DFT results

PET-OMAD-S (machine-learned potential) run on orthorhombic Sr3Zn4 (Immm) finished: bulk modulus B_0 = 27 GPa
LDA run on rhombohedral ordered Sn0.5Ge0.3Si0.2 (R3m) finished: density of states N(E) averaged over approximately E_F ± 0.2 eV = 0.128 states/eV per atom
HSE06 run on tetragonal Sc2AuIn (P4/mmm) finished: V/N = 21.0 Å3/atom
HSE06 run on orthorhombic Al3BP3As (Pmm2) finished: theoretical lowest direct bandgap = 1.490 eV